* one O atom on free-standing graphene with a divacancy whose 4 rim atoms each carry one H: r2SCAN+rVV10 (remark: barely checked against measurements; a lower state that displaces an atom of the sheet isn't counted) BE at the most stable site (vs. gas-phase atom, positive if bound) 2.76 eV, energy relative to ½ O$_2$, at its deepest site 0.05 eV, lowest-energy-site energy relative to adsorption on the pristine layer -0.97 eV